DFT results

Mo (110), bare, inhibitor layer of CF3COOH (bound by CF3COOH → C2OF3* + O* + ½ H2), 1.54 nm² periodic slab model
functional: optB88-vdW//r²SCAN+rVV10
remark: r2SCAN+rVV10 missed its lab check on layers' densities and losses; the first product reacted further
reaction energy per additional molecule on increasing the coverage from 3.9 to 4.6 nm⁻²: -1.22 eV

electron attachment to an isolated VO(NH2)3 molecule with dissociation into neutral VO(NH2)2 and the NH2⁻ anion
functional: PBE0-D3(BJ)//ωB97X-D3(BJ)
remark: not checked against measurements
thermodynamic energy threshold E_thr at 0 K: 2.43 eV

one Zn atom on free-standing pristine monolayer 1H-MoSe2, where it lands, in a periodic sheet of 81 atoms
functional: r²SCAN+rVV10
highest occupied eigenvalue aligned to the electrostatic vacuum potential on the atom's side: -5.61 eV
lowest unoccupied level relative to vacuum on the atom side: -4.04 eV

InGaZnO4 (amorphous), O atom (bonded to 2 In, 1 Ga and 1 Zn; 3.54 Å from the defect) at an O vacancy (charge 0; the missing O was bonded to 2 In and 2 Ga; nearest metals In at 1.6 Å, Ga at 2.0 Å, Ga at 2.4 Å, In at 2.6 Å and Zn at 2.9 Å)
functional: HSE06 on r²SCAN geometries
remark: such values missed their lab check; a learned potential made the glass
¹⁷O NMR quadrupolar coupling parameter C_Q: -1.88 MHz

alpha-quartz SiO2 in P3221, vacancy of Si, charge -1, spin 1/2, about C1 symmetry, nucleus: O with 1 O at 1.44 Å and 1 Si at 1.64 Å, 2.62 Å from the atom with the most spin
functional: r²SCAN on HSE06 geometries
remark: this charge is never the stable one
nuclear quadrupole coupling constant of ¹⁷O: -15.5 MHz
site spin magnetisation (Voronoi-cell integration): 0.085 electrons

H/Ru(0001) (1 ML, fcc hollow), surface Ru atom (bonded to 2 H and 9 Ru, and to Zr of the adsorbate; level with the adsorbate-free surface's top heavy atom; one of 2 alike) beside intact adsorbed Zr(NMe2)4, θ = 0.99 nm⁻²
functional: PBEsol ΔSCF on r²SCAN+rVV10 geometries
remark: its lab check passed, but had no case like this; partly dissociated, with a bond stretched by over 18%; a bond of the surface opens
Ru 3d5/2 BE (vs. EF, one-point calibration to experiment): 279.70 eV
Ru 3d5/2 BE shift from the substrate signal: -0.30 eV

amorphous phase of In-Ga-Zn-O with 2:2:1 cation stoichiometry, O atom (bonded to 3 Ga; 3.77 Å from the defect) at interstitial H (charge -1; as H on metal; nearest metals Zn at 1.6 Å, In at 1.9 Å, In at 3.0 Å, Zn at 3.3 Å and Zn at 3.3 Å)
functional: HSE06 on r²SCAN geometries
remark: such values missed their lab check; a learned potential made the glass; usually not the lowest form at this charge; includes a lasting rearrangement of the glass
¹⁷O NMR quadrupolar coupling parameter C_Q: 5.06 MHz

amorphous HfO2 with 6.7 OH per nm², band of the bend of OH bonded to Hf (mixed with the bend of OH bonded to two Hf; the lower in wavenumber of 2 such; one mode per cell), 1.2 nm² cell
functional: r²SCAN+rVV10
remark: such values missed their lab check in r2SCAN+rVV10; one small patch, and a learned potential made the glass
harmonic frequency: 538 cm^-1

the gas-phase ion-pair formation e⁻ + HfCl3(NCO) → HfCl2(NCO)⁺ + Cl⁻ + e⁻
functional: r²SCAN-D4//ωB97X-D3(BJ)
remark: not checked against measurements
thermodynamic energy threshold E_thr at 0 K: 9.27 eV

second intermediate in the aqueous cleavage of the Zn-O bond of Zn(OH)(H2O)2-OGa(OH)2(H2O) (a cluster model of an oxide of In, Ga, Zn or Sn, such as IGZO or ITO) by oxalic acid, 3 further explicit waters, etchant at 1 mol/L, a path on which the metal first binds the new group; at this point: with the bond whole and a new group other than water on the metal
functional: B3LYP-D4/C-PCM
Zn–O_LG distance (LG: leaving group): 2.050 Å

Ir(111) surface with a 1/4 ML (2×2) oxygen overlayer in fcc hollow sites, O atom (bonded to H and O, and to Ir of the surface; donating an H bond to O) of intact adsorbed H2O2, θ = 0.98 nm⁻²
functional: r²SCAN ΔSCF on r²SCAN+rVV10 geometries
remark: at best metastable, as a reacted form is lower
O 1s BE (vs. EF, one-point calibration to experiment): 533.22 eV

adsorbed AlCl3 on a bare monoclinic WO3 (001) surface, molecular adsorbate, areal density 0.92 nm⁻²
functional: r²SCAN+rVV10
total Bader charge summed over the adsorbate atoms, net of nuclear charge: 0.16 e
VL shift upon adsorption: 0.61 eV

NiSi (nickel monosilicide) in Pnma, freestanding 0.77-nm-thick (100)-oriented thin film, 12-atomic-layer slab, Si-terminated on both sides, unrelaxed spacing of 0.87 Å to the subsurface Ni layer, ordered O adlayer of 5.4 atoms/nm² on the top surface
functional: PBEsol on rescaled r²SCAN geometries
remark: this method missed its lab check on elements' work functions
work function Φ averaged over both faces: 5.42 eV

clean TiN(100), reaction [C2H3O2]* + Ru(tmm)(CO)3 → [C2H3O2]Ru(tmm)(CO)2* + CO (Ru(tmm)(CO)3 = tricarbonyl(trimethylenemethane)ruthenium) at a full inhibitor layer of acetic acid (bound by AcOH → C2H3O2* + ½ H2; 5.6 per nm²), 1.78 nm² slab cell, gas phase at 10 Pa
functional: transition-state theory on r²SCAN+rVV10
remark: not checked against measurements; from a constrained structure, not a true saddle; with estimated vibrations
log10 of the forward prefactor in s⁻¹ at 250 °C, with the adsorbed state as the initial state: 11.3
decadic logarithm of the rate coefficient in s⁻¹ for reaction out of the adsorbed state at 250 °C: -27.2

C dangling bond with three Si neighbors and an added F atom near the polar 4H-SiC/SiO2 interface, depth 0.9 Å in the 4H-SiC, SiO2 on C-face (000-1), interface 2
functional: r2SCAN
remark: one site in one model; the site was built around H, so may be tight; a lower structure may be missing; not checked against measurements
passivation reaction energy referenced to F2 molecules, with the Fermi level at midgap of 4H-SiC (negative = exothermic): -2.80 eV
passivation reaction energy (negative if exothermic) from HF, releasing 1/2 H2 (Fermi level at mid-gap of 4H-SiC): 0.01 eV

an O vacancy near the interface of amorphous SiO2 on amorphous InGaZnO4, 6.3 Å into the amorphous InGaZnO4 from interface 2, total charge 0, reaction: the O vacancy + H2 → 2 H on its cations
functional: RPBE
remark: one path at one site in one model; the products have a lower arrangement; not checked against measurements
energy of the final state with respect to the neutral site plus free H2: 1.23 eV

isolated Mg atom on defective free-standing ML 1T-SnS2 (one V_S, upper S sublayer)
functional: HSE06+rVV10 on r²SCAN+rVV10 geometries
remark: the same calculation in r2SCAN+rVV10 missed its lab check
relative energy of the permeation transition state (reference: isolated atom): -1.48 eV
ΔETS for passing through the sheet (ref. adatom on pristine sheet): 0.69 eV

clean MgO(100), C atom (in C3H9Si; bonded to 3 H and Si; one of 3 alike) of the adsorbed product of the step SiMe3(NMe2) → SiMe3* + NMe2*, θ = 0.71 nm⁻²
functional: HSE06 ΔSCF on r²SCAN+rVV10 geometries
remark: not checked against measurements; the product may have lower forms
binding-energy offset of the C 1s XPS peak from that of C bonded to 3 H and one Si in gas-phase N-(trimethylsilyl)dimethylamine: -1.30 eV

fourth intermediate in the aqueous cleavage of the Si-O bond of Si(OSiH3)F2-OSiH3 (a cluster model of SiO2) by water (helped by NH4⁺), 3 further explicit waters, etchant at 1 mol/L, associative path; at this point: adduct
functional: B3LYP-D4/C-PCM
Si–O_LG distance (LG: leaving group): 1.923 Å

regular Hf–O bond near the interface between amorphous In3GaZn2O8 and amorphous HfO2 on top of it, 1.7 Å into the amorphous HfO2 from interface 1, total charge 0, reaction: among the atoms of Hf-O + H2, a step that breaks Zn-O and H-H and forms In-H, Zn-O and O-H
functional: HSE06
remark: one path at one site in one model; not checked against measurements
formation energy of the initial state from the neutral site and gas-phase H2: 0.34 eV
energy of the final state with respect to the neutral site plus free H2: 0.11 eV

electron-impact cracking of Zn(SiCl3)Cl gas to ZnCl⁺ + SiCl3 + 2e⁻
functional: r²SCAN-D4//ωB97X-D3(BJ)
remark: not checked against measurements
thermodynamic energy threshold E_thr at 0 K: 12.01 eV

NiAl (nickel monoaluminide) in Pm-3m, W_Al
functional: r²SCAN + defect scattering theory
remark: not checked against measurements
residual resistivity per atomic percent in the dilute limit: 14.3 μΩ cm per at.%

clean, distorted cubic TaN(100) surface, C atom (bonded to 2 H, O and C) of intact adsorbed EtOH, θ = 0.65 nm⁻²
functional: PBEsol ΔSCF on r²SCAN+rVV10 geometries
remark: its lab check passed, but had no case like this; the thin slab distorts; the surface is metastable, as it has a lower form; the slab is probably too thin, so it may be 0.4 eV off; the hole is probably overscreened in this small cell
C 1s BE (vs. EF, one-point calibration to experiment): 287.66 eV

Si2Cl6 adsorbed on a freestanding MoS2 monolayer with one S vacancy per 16 top-layer S sites, molecular adsorbate, areal density 0.72 nm⁻²
functional: r²SCAN+rVV10
total Bader charge summed over the adsorbate atoms, net of nuclear charge: -0.02 e
VL shift upon adsorption: -0.07 eV

an isolated pair of neutral Be and Tc atoms, lowest electronic state found, relative to the separate atoms
functional: scalar-relativistic PBE0
remark: not checked against measurements
interaction potential at an internuclear distance of 0.1 Å: 11637.6 eV
interaction potential at an internuclear distance of 0.125 Å: 8009.2 eV
interaction potential at an internuclear distance of 0.15 Å: 5789.4 eV
interaction potential at an internuclear distance of 0.2 Å: 3388.4 eV
interaction potential at an internuclear distance of 0.25 Å: 2200.8 eV
interaction potential at an internuclear distance of 0.3 Å: 1491.4 eV

In2O3 (amorphous), O atom (bonded to 4 In; to 3 In without the defect; 3.38 Å from the defect) at an O vacancy holding one H (charge -1; as H on metal; the missing O was bonded to 3 In; nearest metals In at 1.8 Å, In at 1.9 Å, In at 2.2 Å, In at 3.5 Å and In at 3.5 Å)
functional: HSE06 on r²SCAN geometries
remark: such values missed their lab check; a learned potential made the glass; it may ionize in a larger cell; metals trap two of the electrons, and in HSE06 such forms are almost never as stable as charge +1; the sign means little, as η is near 1
¹⁷O NMR quadrupolar coupling parameter C_Q: -2.45 MHz

an isolated pair of neutral Nb and Sb atoms, lowest electronic state found, head-on collision, by centre-of-mass energy
functional: scalar-relativistic ωB97M-V
remark: not checked against measurements
r_min at 1000 eV: 0.703 Å
r_min at 3000 eV: 0.500 Å

polar Pca2₁ phase of Hf0.5Zr0.5O2 with 12.5 cat.% Nb and N on 6.25% of anion sites, zero stress, one Hf14Zr14Nb4O60N4 SQS supercell, best unconstrained minimum-energy path found for switching 32 f.u.
functional: r2SCAN
remark: not checked against measurements
energy barrier for polarization reversal: 47.8 meV per formula unit

N_O in amorphous In-Ga-Zn-O (In:Ga:Zn = 4:2:3), EF = EC, with ½N2 and ½O2 as reference states
functional: HISS
remark: a learned potential made the glass; not checked against measurements, and a related check on crystals missed
formation energy standard deviation among defect sites, charge +1: 0.33 eV
formation energy standard deviation among defect sites, charge -1: 0.37 eV

aqueous cleavage of the Si-O bond of Si(OH)2-O in the ring Si(OH)2O(Si(OH)2O)3 (a cluster model of SiO2) by water, pure water, 3 explicit water molecules added, via the associative pathway
functional: B3LYP-D4/C-PCM
remark: this method missed its lab check
free-energy increase ΔG at 25 °C between the two states identified by ωB97M-V as setting the barrier: 104.5 kJ mol⁻¹

first transition state in the aqueous cleavage of the Si-F bond of Si(OH)3-F by water (helped by NH3), 3 further explicit waters, etchant at 1 mol/L, associative path; at this point: Si-O forms
functional: ωB97M-V/SMD//B3LYP-D4
bond order (Wiberg) of the Si–F linkage to the departing fragment: 0.54
central Si atomic charge (IAO): 1.94 e
partial charge on the leaving fluorine from intrinsic atomic orbital analysis: -0.63 e
WBI(Si–O, forming): 0.25

PbTa3S6 in P63/mcm, r2SCAN structure
functional: LAK
average carrier speed at the Fermi level: 4.17 ×10⁵ m/s